## TaAl2C2 (space group Imm2)
HSE06 results
computed band gap: 0.00 eV

## kyanite (Al2SiO5) (space group P-1), ε_[010] = -1.5%, uniaxial
HSE06 results
computed band gap: 7.78 eV
experiment: unstrained Al2SiO5 (kyanite, P-1): band gap 9.4 eV (300 K, normal-incidence specular reflectance)

## Mo3VSe5Te3 (space group P3m1)
HSE06 results
computed band gap: 0.00 eV

## Ba6Re2N6O (space group R-3), +1.6% biaxial strain in the (0001) plane
HSE06 results
computed band gap: 0.00 eV

## Zr4RhMn (space group I422)
PBEsol results
computed band gap: 0.00 eV

## Rb4Te3Se (space group Pm)
r²SCAN results
computed band gap: 1.16 eV

## W2Nb (space group Fd-3m)
HSE06 results
computed band gap: 0.00 eV

## Hg3BeSeTe3 (space group Amm2)
TASK results
computed band gap: 0.38 eV

## Pt3RuZr2Si4 (space group P-4m2), at 20 GPa
HSE06 results
computed band gap: 0.00 eV

## In2Ru8TiSc5 (space group P2/m)
HSE06 results
computed band gap: 0.00 eV

## OsLa5Se4 (space group I4/m)
HSE06 results
computed band gap: 0.00 eV

## Al3Ga2N3P2 (space group R3m)
PBEsol results
computed band gap: 0.00 eV

## Al3Ga3Sb2PAs3 (space group Cm)
HSE06 results
computed band gap: 1.52 eV

## AuAgRh2Ba4N2 (space group P4/mmm), P4/mmm-type order, 0% pairs of dissimilar atoms
r2SCAN+SOC results
computed band gap: 0.00 eV

## PdIrSi (space group P4/nmm), keeping the IrNiSi lattice
TPSS results
computed band gap: 0.00 eV

## SrMoSe4 (space group I41/amd)
HSE06 results
computed band gap: 1.25 eV